Calculated properties

Hf4PdCuP2 in Pm was studied in r2SCAN meta-GGA, where its Cu-site Vzz equals -3.37 ×10²¹ V/m², its asymmetry parameter of the electric field gradient at Cu equals 0.87, its absolute value of the nuclear quadrupole coupling constant of copper equals 17.9 MHz and its highest NQR transition frequency for Cu equals 10.0 MHz.
Ti2GeSi3 in C2221 was studied in r2SCAN meta-GGA, where its elastic constant C11 equals 306 GPa, its elastic constant C12 equals 22.7 GPa, its elastic constant C13 equals 90.0 GPa, its elastic constant C22 equals 304 GPa, its elastic constant C23 equals 30.2 GPa and its elastic constant C33 equals 398 GPa.
C8H11N5O4 in P-1, no. 2 was studied in HSE06 hybrid DFT, where its theoretical smallest direct band-gap energy Eg,dir equals 4.60 eV and its theoretical E_gap with SO coupling equals 4.58 eV.
La4CoO8 in Cmmm was studied in r2SCAN+U, where its electron density-of-states effective mass equals 2.2 m0, its effective density of states at the conduction band edge at 300 K equals 7.9e+19 per cm³, its energy offset of the next same-spin conduction band equals 1.34 eV, its absolute energy difference between the majority- and minority-spin conduction band edges equals 0.16 eV, its hole mass equals 3.8 m0 and its hole density-of-states effective mass equals 2.4 m0.
Cu2Rh2La3Si4 in Immm, no. 71 was studied in r2SCAN meta-GGA, where its average interband ε₂ between 800 and 2500 nm equals 28.
Within r2SCAN meta-GGA, NiNb in R-3m, no. 166 is found to have a V/N of 14 A^3/atom.
Within r2SCAN meta-GGA, CoBaS2 in P-1, no. 2 is found to have a bulk elastic modulus of 54 GPa.
Cu3P4O14 in P-1, no. 2 was studied in r2SCAN shifted to the HSE06 gap, where its E_onset (direct absorption, α = 10/μm) equals 1.87 eV and its η_max of an ideal 0.5 μm thick solar cell (direct transitions only) equals 24.6 %.
Within r2SCAN meta-GGA, La2Ga3Si2 in C2/m is found to have an ε2^inter(0.5 eV) of 53, an ε2^inter(0.75 eV) of 54, an ε2^inter(1 eV) of 48, an ε2^inter(1.25 eV) of 41, an ε2^inter(1.5 eV) of 35 and an ε2^inter(2 eV) of 26.
zincblende magnesium selenide was studied in r2SCAN+rVV10, where its mean Mg Bader volume equals 6.8 Å3 and its mean Se Bader volume equals 45.3 Å3.
CsCl-type RuSc was studied in r2SCAN meta-GGA, where its ε2^inter(3 eV) equals 11 and its ε2^inter(5 eV) equals 11.
Ir5VZr6 in Cmmm, no. 65 was studied in r2SCAN meta-GGA, where its intraband plasma frequency equals 3.68 eV, its rms band velocity at the Fermi level equals 4.02 ×10⁵ m/s, its ρλ equals 15.6 ×10⁻¹⁶ Ω m², its ħω_p,min equals 3.32 eV, its largest principal plasma frequency equals 4.18 eV and its ρ × λ (best axis) equals 12.5 ×10⁻¹⁶ Ω m².
Within r2SCAN meta-GGA, AlZn2Y in Cmcm, no. 63 is found to have a bulk elastic modulus of 77 GPa.
Within r2SCAN meta-GGA, GaMg2SbO6 in R3, no. 146 is found to have an absolute value of the nuclear quadrupole coupling constant of antimony of 19.8 MHz and a highest NQR transition frequency for Sb of 5.95 MHz.
Within r2SCAN meta-GGA, Al3Co4Ta in I4/mmm, no. 139 is found to have an ε2^inter(3 eV) of 18 and an ε2^inter(5 eV) of 9.0.
Within r2SCAN meta-GGA, IrNi2Te4 in C2/m, no. 12 is found to have a R(450 nm) of 49 %, a R(550 nm) of 53 %, a R(633 nm) of 56 % and a R(650 nm) of 57 %.
Within r2SCAN+rVV10, TcCs2Br5F in I4mm, no. 107 is found to have an electron density-of-states effective mass of 12 m0, an effective density of states at the conduction band edge at 300 K of 9.9e+20 per cm³, an energy offset of the next same-spin conduction band of 0.13 eV, a hole mass of 4.2 m0, a hole density-of-states effective mass of 5.0 m0 and a valence-band effective DOS at 300 K of 2.8e+20 per cm³.
Within r2SCAN+U+rVV10, Ni(NH3)2C2O4 in C2/c, no. 15 is found to have a Ni-site Vzz of 2.79 ×10²¹ V/m², an asymmetry parameter of the electric field gradient at Ni of 0.18, an absolute value of the nuclear quadrupole coupling constant of nickel of 10.9 MHz, a highest NQR transition frequency for Ni of 5.49 MHz, a C-site Vzz of 3.64 ×10²¹ V/m² and an asymmetry parameter of the electric field gradient at C of 0.27.
Ca3Pd2Ag3 in P-62m was studied in r2SCAN meta-GGA, where its CIE L* equals 82, its redness (a*) equals -3, its b* value equals 13 and its C* value in CIELAB color space equals 13.
Within r2SCAN meta-GGA, La2IrCu in P4/mmm is found to have a ρλ figure of merit along the worst transport axis of 16.6 ×10⁻¹⁶ Ω m².
SnCo2Y2C in Immm, no. 71 was studied in r2SCAN meta-GGA, where its average interband ε₂ between 800 and 2500 nm equals 22.
Within r2SCAN+rVV10 shifted to the HSE06 gap, C5H4NI in Fdd2 is found to have a refractive index along the a axis at 589 nm of 1.90, a nb(589 nm) of 1.66 and a nc(589 nm) of 2.22.
OsCu2CsCl8 in C2/m, no. 12 was studied in r2SCAN+rVV10, where its V/N equals 26 A^3/atom.
Mn2CoNi in P4/mmm was studied in r2SCAN meta-GGA, where its V/N equals 12 A^3/atom.